Calculated properties

WC run on trigonal Ga₄Al₃BN₄As₄ [P3m1] (remark: doubtful: it includes the strain energy of another functional's geometry) finished: energy of mixing ΔE_mix (reference states: GaAlNAs and GaBNAs, both in space group P3m1) = 33.90 meV/atom